First-principles data

Formula	Symmetry	Method	Result
Hf1 Ru2 Zn1	P4/mmm, #123	r²SCAN	interband imaginary permittivity ε″ at 3 eV 18; interband imaginary permittivity ε″ at 5 eV 11
MgPdZn	Cmcm	r²SCAN	interband imaginary permittivity ε″ at 0.5 eV 53; interband imaginary permittivity ε″ at 0.75 eV 63; interband imaginary permittivity ε″ at 1 eV 47; interband imaginary permittivity ε″ at 1.25 eV 31; interband imaginary permittivity ε″ at 1.5 eV 19; interband imaginary permittivity ε″ at 2 eV 9.9
In1 Ir4 La2 Si3	P-4m2, #115	r²SCAN	interband imaginary permittivity ε″ at 3 eV 14; interband imaginary permittivity ε″ at 5 eV 9.0
Ca2 La2 Pt2 Rh1	C2/m, #12	r²SCAN	interband imaginary permittivity ε″ at 0.5 eV 44; interband imaginary permittivity ε″ at 0.75 eV 36; interband imaginary permittivity ε″ at 1 eV 26; interband imaginary permittivity ε″ at 1.25 eV 18; interband imaginary permittivity ε″ at 1.5 eV 17; interband imaginary permittivity ε″ at 2 eV 15